1. amorphous Ga-Zn oxide (Ga:Zn = 5:1), O atom (bonded to 2 Ga and 1 Zn; 3.93 Å from the defect) at an O vacancy (charge 0; the missing O was bonded to 3 Ga; nearest metals Ga at 1.6 Å, Ga at 1.6 Å, Ga at 2.9 Å, Zn at 3.7 Å and Ga at 3.7 Å): LAK on r2SCAN geometries (remark: such values missed their lab check; a learned potential made the glass) C_Q(¹⁷O) 5.20 MHz
2. oxygen outdiffusion at the ruthenium (10-10) surface, weakest-bound of 3 O adatoms per supercell (4.3 atoms/nm²), from its preferred site 2.15 to 4.3 Å below the surface to its preferred subsurface site in the top 2.15 Å, others still adsorbed: r2SCAN+rVV10 on rescaled rev-vdW-DF2 geometries (remark: not checked against measurements; not the effective barrier, as the route passes a lower minimum that would trap the atom) ETS − EIS without zero-point energy 1.56 eV
3. breaking of the Zr-O bond in a cluster model of ZrO2, Zr(OH)3-OZr(OH)3, on reaction with F⁻ in the aqueous phase, 4 additional explicit water molecules, 1 M etchant, pathway in which the metal first binds the incoming group: ωB97M-V/C-PCM//B3LYP-D4 (remark: this method missed its lab check; the change with temperature is unreliable; the metal has fewer neighbors than in many solids, so may react far more easily than its film; the metal may hold too few waters; ωB97M-V's barriers on metals are below measured ones; forms with a further bridge, which can be much lower, were left out) log10 of the Eyring rate constant per bond (s⁻¹) at 80 °C and 1 M etchant 4.7
4. homogeneous gas-phase protolytic reaction between SiBr3NH2 and NH3 producing SiBr2(NH2)2 and HBr: transition-state theory with Eckart tunneling on PBE0-D3(BJ)//ωB97X-D3(BJ) (remark: the same calculation in ωB97M-V missed its lab check on rates) log10 of the bimolecular rate constant in cm³/(molecule·s) at 100 °C (high-pressure limit) -16.1, log10 of the bimolecular rate constant in cm³/(molecule·s) at 200 °C (high-pressure limit) -15.8, log10 of the bimolecular rate constant in cm³/(molecule·s) at 300 °C (high-pressure limit) -15.5, log10 of the bimolecular rate constant in cm³/(molecule·s) at 400 °C (high-pressure limit) -15.3
5. Zn monomer at a close-packed step on Nb(110): transition-state theory on r2SCAN+rVV10 with PBEsol's prefactor (remark: this method missed its lab check on barriers; the program warned about an electronic state; the slab's magnetism may be an artefact; only a scale, as the barrier is under 3 kT) per-path rate constant for adatom hopping on the terrace at 400 °C 1.2e+11 s⁻¹
6. Zr monomer at a close-packed step on Cu(100): r2SCAN+rVV10 (remark: the adatom is metastable, as it's lower once it enters or rearranges the surface) step-foot site energy referenced to the terrace -0.883 eV
7. first transition state (TS1) along the pathway by which H3PO4 breaks the W–O bond of WO2(OH)-OWO2OH (a cluster representing WO3) in water, 6 further explicit waters, etchant at 1 mol/L, a path on which the metal first binds the new group; at this point: W-O forms: ωB97M-V/SMD//B3LYP-D4 Wiberg bond index of the W–O bond to the leaving group 0.83, IAO net charge q(W) of the central atom 2.11 e, leaving O atom charge (IAO) -0.81 e, W-O Wiberg bond order (forming bond) 0.04
8. ZrSSe/HfSe2 stack with the upper layer slid 5/6 of the long diagonal away from AbC CbA stacking, ZrSSe uppermost in Se-Zr-S order from the bottom, heterostructure strained to a common lattice, labels start at the bottom plane, capital letters mark anions, AbC AcB stacking sits at 1/3: r2SCAN+rVV10 (remark: not checked against measurements) total energy relative to the AbC AcB stacking 41.31 meV per unit cell, vertical separation between the closest atomic planes of neighboring layers 3.484 angstrom, ΔV (top vacuum − bottom vacuum) 31.9 mV
9. HfSiO4 (#141), defect pair of a Ti substitutional on Hf and a vacant O site, charge -2, spin 1, about Cs symmetry, nucleus: O with 1 Si at 1.61 Å, 1 Hf at 2.17 Å and 1 Ti at 2.21 Å, 2.21 Å from the atom with the most spin, mean of 2 alike: HSE06 ¹⁷O hyperfine coupling (Axx + Ayy + Azz)/3 2.31 MHz, axial component of the ¹⁷O hyperfine tensor, (A∥ − A_iso)/2 -0.58 MHz, nuclear quadrupole coupling constant of ¹⁷O -2.90 MHz, asymmetry parameter η 0.84, atomic spin population (Voronoi partitioning) 0.024 electrons, s-projected spin magnetization within the atom's PAW sphere -0.001 electrons
10. Cu(Me-amd) adsorbed on Al-terminated θ-CuAl2(001) precovered with 16.4 H per nm², 1.46 nm² cell, Me-amd: N,N'-dimethylacetamidinate: r2SCAN+rVV10//rev-vdW-DF2 (remark: the same calculation in rev-vdW-DF2 missed its lab check on clean surfaces; the surface itself rearranges; the layer rearranges into a higher form than its reference, and a lower one may exist; an adsorbed state may be short-lived; it may split as it lands; the search may have missed a lower arrangement of the layer; may include a further rebuilding of the surface) adsorption energy (negative values indicate binding) -4.97 eV, shift in adsorption energy vs. the clean surface (positive if weaker) -0.14 eV
11. SiH3 adsorbed on Si-terminated IrSi(011) (axes b < a < c) precovered with 8.9 CH3 per nm², supercell area of 1.57 nm²: rev-vdW-DF2 (remark: this method missed its lab check on clean surfaces; the layer has a lower arrangement that the search missed) formation energy relative to SiH4(g) and H2(g) -0.79 eV
12. ferroelectric orthorhombic (Pca2_1) Hf0.5Zr0.5O2(111) sandwiched between short-circuited Pt(111) electrodes, 6 cation planes thick, ordered alloy, fcc Pt strained to fit the film, abrupt single-domain model, polarization counted from cubic fluorite, with 1/2 O added and 1/2 H added for each outermost cation at its top interface, polarized away from the top interface, at the interface that the polarization points away from: r2SCAN+rVV10 (remark: not checked against measurements; an electrode reconstructed) areal density of O-H bonds 4.4 per nm², shortest length of O-H bonds 1.00 Å, mean length of O-H bonds 1.01 Å
13. elementary step Al(C2H5)* + * → Al* + C2H5* on RuAl(110) (Al/Ru termination): rev-vdW-DF2 (remark: this method missed its lab check) activation energy from the adsorbed reactant 0.83 eV
14. Si on Ga's site with added H near the interface of SiO2 on the polar faces of GaN, 3.3 Å into the GaN from interface 1, the Ga face, (0001), of GaN against SiO2: HISS (remark: one site in one model; shallow levels aren't counted; its depth differs with its charge) equilibrium charge state with EF = E_VBM of GaN 2 e, equilibrium charge state with EF at the conduction band edge of GaN 0.00 e
15. gaseous PbH4, name: lead tetrahydride: binary-encounter-Bethe (BEB) theory on Hartree-Fock orbitals with an ωB97M-V threshold (remark: this method missed its lab check; too low, as an outer core shell is left out) peak electron-impact total ionization cross section (TICS) 6.53 Å²
16. Pt adatom on free-standing monolayer GaS: r2SCAN+rVV10 + SOC (remark: such values missed their lab check) (+1/0) charge transition level above the VBM -0.03 eV, (+1/0) charge transition level below the CBM 2.83 eV, defect level ε(+1/0) with respect to the vacuum level -6.52 eV, (0/−1) charge transition level above the VBM 2.36 eV, (0/−1) charge transition level below the CBM 0.45 eV, defect level ε(0/-1) with respect to the vacuum level -4.14 eV
17. gaseous Ni(Me-amd)Cl, Me-amd: N,N'-dimethylacetamidinate: r2SCAN-D4//ωB97X-D3(BJ) (remark: the singlet is spin-contaminated, so the true gap may be twice this) spin-state splitting (singlet minus triplet) 33.7 kJ/mol
18. amorphous In-Ga oxide (In:Ga = 3:1), O atom (bonded to 3 In and 1 Ga; 3.01 Å from the defect) at interstitial H (charge -1; as H on metal; nearest metals Ga at 1.7 Å, In at 2.3 Å, Ga at 2.9 Å, Ga at 3.2 Å and In at 3.3 Å): LAK on r2SCAN geometries (remark: such values missed their lab check; a learned potential made the glass; usually not the lowest form at this charge; the sign means little, as η is near 1) C_Q(¹⁷O) -1.51 MHz
19. SiC (P63mc), W on Si's site at the Si core of the basal 90° Shockley partial, 4H polytype, Burgers vector 1/3⟨1-100⟩, line along ⟨11-20⟩, glide plane (0001), core structure: glide set, with the double-period reconstruction, one defect per 12.3 Å of line: r2SCAN (remark: not checked against measurements) core-site defect level (+1/0) above bulk Ev 1.26 eV, core-site defect level (0/-1) above bulk Ev 2.36 eV, (+2/+1) transition level above the bulk valence band maximum for the defect in bulk material 0.76 eV, (+1/0) transition level above the bulk valence band maximum for the defect in bulk material 1.34 eV
20. an N dangling bond (backed by two Ga and one Al) near the interface of Al2O3 on Al0.25Ga0.75N(0001), 1.1 Å into the Al0.25Ga0.75N from interface 2, the N face, (000-1), of Al0.25Ga0.75N against Al2O3, total charge 0, reaction: N-H → bare N + H on a nearby anion: r2SCAN (remark: one path at one site in one model; not checked against measurements) energy barrier from the initial state to the transition state 2.15 eV
21. AuAl2 (#225), Si substitutional on Al: r2SCAN Si Bader charge 0.47 e, local magnetic moment on Si 0 μB, V_rel -2.6 Å^3, shortest silicon-gold distance 2.56 angstrom, shortest silicon-aluminum distance 3.03 angstrom
22. Si(100)-2×1 with both atoms of every dimer capped by a single H, reaction Si-H* + VOCl3 → Si-VOCl2* + HCl (ligand exchange on a hydrogen-ended surface), 1.18 nm² supercell: RPBE//r2SCAN+rVV10 (remark: not checked against measurements) adsorption energy of the reactant before it reacts (negative values mean binding) 0.31 eV, reaction energy ΔE, separated reactants → separated products 1.08 eV, reaction energy excluding product desorption (separated reactants to adsorbed products) 1.84 eV
23. rearranged configuration of a-Ta2O5 with surface OH after HCl adsorption at 3.1 molecules/nm², 1.27 nm² supercell: r2SCAN+rVV10 (remark: from a provisional projection; one patch of a glass that a learned potential made; the starting surface has a lower form) ⟨ICOHP⟩ of intact Ta–O back bonds, before modification, surface Ta sites taking up 1 added Cl -6.44 eV, average Ta-O back-bond ICOHP after surface modification (unbroken bonds, surface Ta with 1 added Cl) -6.20 eV
24. amorphous In-Ga-Zn oxide (In:Ga:Zn = 1:3:6), Ga atom (bonded to 4 O at 1.81 to 1.92 Å), defect-free, quenched sample 5: HSE06 on r2SCAN geometries (remark: such values missed their lab check; a learned potential made the glass) gallium-71 quadrupolar coupling C_Q -20.4 MHz